loss of Cl⁻ from HfClBr2 on gas-phase electron attachment to leave neutral HfBr2 by B2GP-PLYP-D3(BJ)//ωB97X-D3(BJ) (remark: not checked against measurements) -> thermochemical onset at 0 K 1.69 eV
gas-phase dissociative ionization e⁻ + GeMeF → GeMe⁺ + F + 2 e⁻ by ωB97M-V//ωB97X-D3(BJ) (remark: not checked against measurements) -> thermochemical onset at 0 K 12.35 eV
the gas-phase dissociative electron attachment e⁻ + YCl2I → YCl2 + I⁻ by ωB97M-V//ωB97X-D3(BJ) (remark: not checked against measurements) -> thermochemical onset at 0 K 0.89 eV
electron-impact fragmentation of BH2 gas into the cation BH⁺ and the atomic anion H⁻ by ωB97M-V//ωB97X-D3(BJ) (remark: not checked against measurements) -> thermochemical onset at 0 K 12.44 eV
gas-phase dissociative electron attachment e⁻ + AlMe(SH) → Al(SH)⁻ + CH3 by PBE0-D3(BJ)//ωB97X-D3(BJ) (remark: not checked against measurements) -> thermochemical onset at 0 K 1.38 eV
process e⁻ + C2H5Br → CH2BrCH2⁻ + H (DEA, gas phase, product anion as loosely associated fragments), parent molecule: bromoethane by B2GP-PLYP-D3(BJ)//ωB97X-D3(BJ) (remark: not checked against measurements) -> thermochemical onset at 0 K 0.99 eV
gas-phase ion-pair formation e⁻ + TaCl2(OEt) → TaCl(OEt)⁺ + Cl⁻ + e⁻ by B2GP-PLYP-D3(BJ)//ωB97X-D3(BJ) (remark: not checked against measurements; a ground state's spin is unsure) -> thermochemical onset at 0 K 8.27 eV
Br atom elimination from MoO2Br2 upon gas-phase electron capture to leave the MoO2Br⁻ anion by ωB97M-V//ωB97X-D3(BJ) (remark: not checked against measurements; unsure, as CCSD(T) disagrees; a ground state's spin is unsure) -> thermochemical onset at 0 K 0.74 eV
electron-impact fragmentation of LaCl2I gas into the cation LaClI⁺ and the atomic anion Cl⁻ by B2GP-PLYP-D3(BJ)//ωB97X-D3(BJ) (remark: not checked against measurements) -> thermochemical onset at 0 K 7.61 eV
Br atom elimination from CrOBr3 upon gas-phase electron capture to leave the CrOBr2⁻ anion by CCSD(T)//ωB97X-D3(BJ) (remark: not checked against measurements; some of this molecule's thresholds have a large triples correction) -> thermochemical onset at 0 K -1.07 eV
loss of Br⁻ from AsOBr on gas-phase electron attachment to leave neutral AsO by B2GP-PLYP-D3(BJ)//ωB97X-D3(BJ) (remark: not checked against measurements) -> thermochemical onset at 0 K -0.42 eV
CH3CHN⁻ formation through loss of neutral CH3 in DEA to gaseous NiPr, parent molecule: isopropylnitrene by PBE0-D3(BJ)//ωB97X-D3(BJ) (remark: not checked against measurements) -> thermochemical onset at 0 K 0.44 eV
SbBr⁺ + F + 2e⁻ channel in electron ionization of gaseous SbFBr by CCSD(T)//ωB97X-D3(BJ) (remark: not checked against measurements) -> thermochemical onset at 0 K 12.54 eV
the gas-phase ion-pair formation e⁻ + SnMe2 → SnMe⁺ + CH3⁻ + e⁻ by B2GP-PLYP-D3(BJ)//ωB97X-D3(BJ) (remark: not checked against measurements) -> thermochemical onset at 0 K 9.08 eV
e + YCl3(OH2) → H2O + YCl3+ + 2e (dissociative ionization, gas phase) by CCSD(T)//ωB97X-D3(BJ) (remark: not checked against measurements) -> thermochemical onset at 0 K 11.92 eV
Rh(CO)⁻ formation through loss of neutral C2H4 in DEA to gaseous Rh(C2H4)(CO) by B2GP-PLYP-D3(BJ)//ωB97X-D3(BJ) (remark: not checked against measurements) -> thermochemical onset at 0 K -0.20 eV